Simulation summary

BaCuSe$_{3}$Y (Cmcm), -3% (001) biaxial strain, out-of-plane dimension fixed / DD-r2SCANH+SOC / computed smallest direct gap 2.217 eV
ordered NaAlS$_{0.5}$Se$_{1.5}$ (C2), constrained to the Ag$_{2}$Al$_{2}$SSe$_{3}$ lattice / DSH / computed smallest direct gap 5.369 eV